formula	symmetry	system	theory	remark	electronic DOS in a window of about ±0.2 eV centered on the Fermi energy [states/eV per atom]
BaHfAg2Sb4	P4mm	-	r2SCAN	-	0.348
Ba1 Bi4 Ca1 Mn2	P4mm	+1% equibiaxial strain in (100)	PBE	not the ground state; doubtful	0.617
Al7 Pb1	P4/mmm	-	PBEsol	doubtful	0.403
Au1 Cd1 In8	C222	-	PBEsol	-	0.446